We ran HSE06 on phosphorus-site boron (B_P) in zincblende aluminium phosphide (charge state 0, 2 unpaired spins) (remark: rough, as its electronic state depends on the k-points) and found that its distance between B and its nearest Al neighbour is 2.19 Å, its 2nd to 3rd shortest B–Al interatomic distance is 2.22 Å and its separation between boron and its 4th closest neighboring aluminum atom is 2.27 Å.